* Y4Si3 (I-43d), interstitial B: r2SCAN meta-GGA binding energy of one added B atom -1.05 eV, volume that one added B atom takes up 6.2 Å³, change of the cell's net moment with one B atom added 0.51 μB
* Ba2Nb5O9 (P4/mmm), interstitial B: r2SCAN meta-GGA binding energy of one added B atom -0.36 eV, volume that one added B atom takes up 10.0 Å³, change of the cell's net moment with one B atom added 0.00 μB
* sapphire (aluminum oxide), interstitial B: r2SCAN meta-GGA binding energy of one added B atom -9.06 eV, volume that one added B atom takes up 13.7 Å³, change of the cell's net moment with one B atom added 1 μB
* Fe2CoSn (F-43m), interstitial B: r2SCAN meta-GGA binding energy of one added B atom -1.39 eV, volume that one added B atom takes up 8.4 Å³, change of the cell's net moment with one B atom added -0.67 μB
* La15Ni8O32 (Cm), interstitial B: r2SCAN+U binding energy of one added B atom 4.80 eV, volume that one added B atom takes up 24.5 Å³, change of the cell's net moment with one B atom added 3 μB
* calcium pyrovanadate (P-1), interstitial B: r2SCAN meta-GGA binding energy of one added B atom 1.47 eV, volume that one added B atom takes up -1.5 Å³, change of the cell's net moment with one B atom added 3 μB
* Hf3Zr6O (Cmc21), interstitial B: r2SCAN meta-GGA binding energy of one added B atom 0.64 eV, volume that one added B atom takes up 9.3 Å³, change of the cell's net moment with one B atom added 0.00 μB
* Zr5N6 (C2/m), interstitial B: r2SCAN meta-GGA binding energy of one added B atom -1.56 eV, volume that one added B atom takes up -0.3 Å³, change of the cell's net moment with one B atom added 0.00 μB
* Na2SrMnV2O8 (P21/c), interstitial B: r2SCAN+U (remark: with the framework broken) binding energy of one added B atom -0.46 eV
* Ba2LaO3 (Immm), interstitial B: r2SCAN meta-GGA binding energy of one added B atom -1.75 eV, volume that one added B atom takes up 28.2 Å³, change of the cell's net moment with one B atom added 0.00 μB
* Zn2Sn2Sb3P (C2), interstitial B: r2SCAN+rVV10 binding energy of one added B atom -2.59 eV, volume that one added B atom takes up 19.1 Å³, change of the cell's net moment with one B atom added 1 μB
* GeSi3 (P-4m2), interstitial B: r2SCAN meta-GGA binding energy of one added B atom -3.76 eV, volume that one added B atom takes up 12.8 Å³, change of the cell's net moment with one B atom added 0.67 μB